Calculated properties

Crystal  System  Method  Remark  T<sub>low</sub> of the atomic layer deposition window, scanned from 50 to 400 °C [°C]
thermal ALD of Ir on Ir(211) from Ir(C2H4)2Cp, then O2, then H2  doses: 10 Pa for 2 s then 100 Pa for 10 s then 100 Pa for 10 s, with 5 s purges  a mean-field microkinetic model on RPBE//rev-vdW-DF2 (worse than guessing on published processes)  this model missed its lab check; every site acts as a step edge in the model; the precursor already loosens a ligand as it lands; the model has no sink for the precursor's carbon, so any that stays limits growth  50